{"compound": "Ba2PbHfO6", "space_group": "R-3", "method": "HSE06 hybrid DFT", "calculated band gap [eV]": 3.84}
{"compound": "BeBr4Zn", "space_group": "I-4", "method": "HSE06 hybrid DFT", "calculated direct band gap [eV]": 5.26}